When the (101) surface of rutile SnO2 in P42/mnm (10.7 Å film) is calculated with hybrid DFT (HSE06), the ionization potential is 8.3 eV. As measured, SnO2 (P42/mnm) has an ionisation energy of 7.9 eV (valence band maximum relative to vacuum).